DFT results

| Crystal | Symmetry | System | Method | Result |
|---|---|---|---|---|
| FrCaH3 | Pm-3m | - | r²SCAN | √⟨u²⟩ per Cartesian component for Fr at 298 K 0.127 Å; √⟨u²⟩ per Cartesian component for Ca at 298 K 0.108 Å; √⟨u²⟩ per Cartesian component for H at 298 K 0.183 Å |
| Ba2MoO3F4 | Cc | at 300 K | r²SCAN | κ_lat (a axis) 1.2 W m⁻¹ K⁻¹; lattice contribution to the b-axis thermal conductivity 1.0 W m⁻¹ K⁻¹; LTC along the c-axis 1.7 W m⁻¹ K⁻¹ |
| Bi2O2Se | I4/mmm | - | HSE06 + spin-orbit coupling | intrinsic a-axis conductivity per unit relaxation time (σa/τ) at T = 600 K 0.0047 ×10¹⁸ per Ω m s; intrinsic a-axis conductivity per unit relaxation time (σa/τ) at T = 900 K 0.12 ×10¹⁸ per Ω m s; undoped conductivity σ along lattice vector c divided by scattering time τ at 600 K 0.00099 ×10¹⁸ per Ω m s; undoped conductivity σ along lattice vector c divided by scattering time τ at 900 K 0.024 ×10¹⁸ per Ω m s |
| LiHoSe2 | R-3m | - | r²SCAN | √⟨u_c²⟩ of Li at 298 K 0.185 Å; rms thermal displacement of Li atoms normal to the c axis at 298 K 0.205 Å; √⟨u_c²⟩ of Ho at 298 K 0.107 Å; rms thermal displacement of Ho atoms normal to the c axis at 298 K 0.086 Å; √⟨u_c²⟩ of Se at 298 K 0.095 Å; rms thermal displacement of Se atoms normal to the c axis at 298 K 0.092 Å |